At the r²SCAN level, a neutral scandium-on-aluminum antisite (Sc_Al) in AlGaZnSc [Pmmm, No. 47] (32-site supercell) shows a mean outward relaxation of the nearest neighbours around the defect of 0.054 Å and a greatest distance moved by any host atom of 0.112 Å.
At the r²SCAN level, a neutral zinc-on-cadmium antisite (Zn_Cd) (site 2 of 4) in Zn₃Cd₄MgO₈ [P3m1, No. 156] (48-site supercell) shows a mean outward relaxation of the nearest neighbours around the defect of -0.194 Å and a greatest distance moved by any host atom of 0.225 Å.
At the r²SCAN level, a neutral tin-on-indium antisite (Sn_In) (6-fold site) in SnGeIn₄Se₈ [R3m, No. 160] (28-site supercell) shows a mean outward relaxation of the nearest neighbours around the defect of 0.082 Å and a greatest distance moved by any host atom of 0.324 Å.
At the r²SCAN level, the neutral oxygen vacancy (V_O) in HgB₂SnO₆ [R3̄, No. 148] (40-site supercell) shows a mean outward relaxation of the nearest neighbours around the defect of -0.145 Å and a greatest distance moved by any host atom of 0.376 Å.
At the r²SCAN level, a neutral In-on-Te antisite (3-fold site) in Zr4InTe8 [R-3m] (26-atom cell) shows a mean outward relaxation of the nearest neighbours around the defect of 0.133 Å and a greatest distance moved by any host atom of 0.152 Å.
According to r²SCAN, the neutral bismuth vacancy (V_Bi) (next to 2 S and 4 Te) in a sheet of Bi₂Sb₂STe₅ (20-site supercell) (remark: doubtful: the cell, or its vacuum, may be too small for this result) has a mean outward relaxation of the nearest neighbours around the defect of 0.197 Å and a greatest distance moved by any host atom of 0.977 Å.
At the r²SCAN level, a neutral arsenic-on-phosphorus antisite (As_P) (site 3 of 4) in Ga₆P₄AsSb [P3m1, No. 156] (36-site supercell) shows a mean outward relaxation of the nearest neighbours around the defect of 0.061 Å and a greatest distance moved by any host atom of 0.061 Å.
At the r²SCAN level, the neutral nickel vacancy (V_Ni) in Ni₂Nb [I4/mmm, No. 139] (27-site supercell) shows a mean outward relaxation of the nearest neighbours around the defect of 0.002 Å and a greatest distance moved by any host atom of 0.134 Å.